DFT results

formula, symmetry, method, remark, total energy with respect to the Pmm2 structure [meV per atom]
W2IrPt, "Pmmm, #47", WC, doubtful: it includes the strain energy of another functional's geometry, 40.54
ordered W0.5Mo0.5Pt, "I4/mmm, #139", AM05, doubtful: it includes the strain energy of another functional's geometry, 63.50
PdAu3, "I4/mmm, #139", DFT-LDA, doubtful: it includes the strain energy of another functional's geometry, -37.27